Calculated properties

Formula; Space group; System; Method; Bulk modulus [GPa]
Hg4Se3Te; P3m1; on the lattice of Cd4Se3Te; GGA-PBEsol; 54